We ran r2SCAN on tetragonal IrNiSrSb$_2$ [P4/nmm, no. 129] and found that its shear modulus is 23 GPa and its Young's modulus is 65 GPa.
When NaBiF4 [P3] is calculated with r2SCAN+rVV10, the shear modulus is 35 GPa and the Young's modulus is 92 GPa.
We ran r2SCAN+rVV10 on monoclinic BiCsO$_2$ [C2/c, no. 15] and found that its shear modulus is 14 GPa and its Young's modulus is 35 GPa.
We ran r2SCAN on tetragonal PdF$_2$ [I4$_1$/amd, no. 141] and found that its shear modulus is 21.9 GPa and its Young's modulus is 59 GPa.
When A15 GaV$_3$ (non-spin-polarized) is calculated with PBE, the shear modulus is 16 GPa and the Young's modulus is 47 GPa.
We ran r2SCAN on ZnTi$_2$N MAX phase and found that its shear modulus is 102.8 GPa and its Young's modulus is 252 GPa.
We ran r2SCAN on tetragonal In$_5$CoLu [P4/mmm, no. 123] and found that its shear modulus is 38.3 GPa and its Young's modulus is 99 GPa.
We ran r2SCAN on LuMg [Fd-3m] and found that its shear modulus is 20 GPa and its Young's modulus is 52 GPa.
We ran r2SCAN+rVV10 on tetragonal ZnTi [P4/mmm, no. 123] and found that its shear modulus is 70 GPa and its Young's modulus is 176 GPa.
When Be2NiN2 [P-3m1] is calculated with PBE, the shear modulus is 113 GPa and the Young's modulus is 288 GPa.
We ran r2SCAN on Ti5Be2B4 [Imm2] and found that its shear modulus is 156 GPa and its Young's modulus is 360 GPa.
When Sc3Si5 [P-62m] is calculated with r2SCAN, the shear modulus is 79 GPa and the Young's modulus is 188 GPa.
When triclinic Hf$_5$Mg$_2$O$_{12}$ [P-1, no. 2] is calculated with r2SCAN, the shear modulus is 80 GPa and the Young's modulus is 210 GPa.
We ran r2SCAN on hexagonal Zn$_2$Li$_4$GeSi [P-6m2, no. 187] and found that its shear modulus is 44 GPa and its Young's modulus is 101 GPa.
We ran r2SCAN on hexagonal Al$_3$PtNi$_2$Y$_3$ [P-62m, no. 189] and found that its shear modulus is 31 GPa and its Young's modulus is 85 GPa.
When ilmenite CdTiO3 [R-3] is calculated with r2SCAN, the shear modulus is 57 GPa and the Young's modulus is 153 GPa. In experiments on CdTiO3 (perovskite, Pnma), the shear modulus is 98 GPa (isotropic aggregate value).
We ran r2SCAN on SrRhSn [P4/nmm] and found that its shear modulus is 27 GPa and its Young's modulus is 68 GPa.
We ran r2SCAN on cubic AlAuHf [F-43m, no. 216] and found that its shear modulus is 66 GPa and its Young's modulus is 171 GPa.
When GdIrIn [P-62m] is calculated with r2SCAN, the shear modulus is 37 GPa and the Young's modulus is 100 GPa.
We ran r2SCAN on BaSr2Cl6 [I4/mmm] and found that its shear modulus is 14 GPa and its Young's modulus is 37 GPa.
We ran PBE on hexagonal CuMgLa [P-62m, no. 189] and found that its shear modulus is 15 GPa and its Young's modulus is 42 GPa.
We ran r2SCAN+rVV10 on monoclinic ScTl$_5$O$_4$ [P2$_1$/m, no. 11] and found that its shear modulus is 13 GPa and its Young's modulus is 35 GPa.
When hexagonal Au$_2$LuCaSi$_2$ [P-6m2, no. 187] (non-spin-polarized) is calculated with r2SCAN, the shear modulus is 50 GPa and the Young's modulus is 124 GPa.
When rhombohedral CuNaBr$_2$ [R-3m, no. 166] is calculated with PBE, the shear modulus is 2.4 GPa and the Young's modulus is 7 GPa.